1. Ti<sub>5</sub>Al<sub>2</sub>C<sub>3</sub> MAX phase, biaxially strained by -2% in the (11-20) plane: r2SCAN meta-GGA strain normal to the (11-20) plane 0.887 %
2. 2H-SrNiO<sub>3</sub>, biaxially strained by +1.6% in the (11-20) plane: HSE06 hybrid DFT strain normal to the (11-20) plane -0.794 %
3. BaPbAu<sub>2</sub>As<sub>2</sub> [P-3m1, trigonal], biaxially strained by +1.6% in the (11-20) plane: r2SCAN meta-GGA strain normal to the (11-20) plane -1.276 %
4. Y<sub>2</sub>NiGe<sub>3</sub> [P6/mmm, hexagonal], biaxially strained by +1.5% in the (11-20) plane: r2SCAN meta-GGA strain normal to the (11-20) plane -0.767 %
5. Sn<sub>8</sub>Ge<sub>7</sub>Si [P3m1, trigonal], biaxially strained by +0.5% in the (11-20) plane: r2SCAN meta-GGA strain normal to the (11-20) plane -0.313 %
6. CsPdO<sub>6</sub>Br [P312, trigonal], biaxially strained by +0.75% in the (11-20) plane: HSE06 hybrid DFT strain normal to the (11-20) plane -0.415 %
7. W2Ir3Co3 [P-6m2], +0.75% biaxial strain in the (11-20) plane: GGA-PBEsol strain normal to the (11-20) plane -0.501 %
8. InGa<sub>3</sub>Al<sub>2</sub>N<sub>6</sub> [R3, rhombohedral], biaxially strained by -2% in the (11-20) plane: r2SCAN meta-GGA strain normal to the (11-20) plane 1.372 %
9. In2Ga4AlSb7 [R3m], +1.5% biaxial strain in the (11-20) plane: r2SCAN meta-GGA strain normal to the (11-20) plane -0.815 %
10. Ga<sub>4</sub>Al<sub>4</sub>Sb<sub>5</sub>As<sub>3</sub> [P3m1, trigonal], biaxially strained by -1.5% in the (11-20) plane: r2SCAN meta-GGA strain normal to the (11-20) plane 0.976 %
11. RaMoF<sub>6</sub> [R-3m, rhombohedral], biaxially strained by -1% in the (11-20) plane: r2SCAN meta-GGA strain normal to the (11-20) plane 1.133 %
12. corundum-type V<sub>2</sub>O<sub>3</sub>, biaxially strained by -0.5% in the (11-20) plane: r2SCAN meta-GGA strain normal to the (11-20) plane 0.824 %
13. In<sub>3</sub>Ga<sub>3</sub>P<sub>2</sub>As<sub>4</sub> [P3m1, trigonal], biaxially strained by +2.4% in the (11-20) plane: r2SCAN meta-GGA strain normal to the (11-20) plane -1.302 %
14. Ag4CuIn3 [P3m1], +0.8% biaxial strain in the (11-20) plane: r2SCAN meta-GGA strain normal to the (11-20) plane -0.865 %
15. Ir<sub>2</sub>Ni [P-3m1, trigonal], biaxially strained by -0.75% in the (11-20) plane: r2SCAN meta-GGA strain normal to the (11-20) plane 0.488 %
16. TiVWCo<sub>9</sub> [R3m, rhombohedral], biaxially strained by -3.6% in the (11-20) plane: r2SCAN meta-GGA strain normal to the (11-20) plane 3.137 %